First-principles data

ErFe2Al (No. 51) by r²SCAN => formation enthalpy -0.26 eV/atom